Simulation summary

Task: estimate the r²SCAN + spin-orbit coupling result for Ac₂H₄Te [R-3m].
Answer: valence-band spin-splitting energy 0.00 meV, spin-splitting parameter α of the valence band 0.00 eV Å, conduction-electron spin splitting 0.00 meV and spin-splitting strength α in the conduction band 0.00 eV Å

Task: estimate the r2SCAN result for Sr₃Mg₇Ag₂ [R-3m].
Answer: interband ε_2 at 0.5 eV 93, interband ε_2 at 0.75 eV 47, interband ε_2 at 1 eV 35, interband ε_2 at 1.25 eV 17, interband ε_2 at 1.5 eV 11 and interband ε_2 at 2 eV 6.0

Task: estimate the r2SCAN result for U₂Fe₁₂P₇ [P-6].
Answer: bulk resistivity times mean free path along the axis where the product is largest 188 ×10⁻¹⁶ Ω m² and spin polarization of the current 28 %

Task: estimate the r²SCAN + spin-orbit coupling result for W₃Se₂S₄ [P-6m2].
Answer: valence-band spin-splitting energy 420 meV and conduction-electron spin splitting 26 meV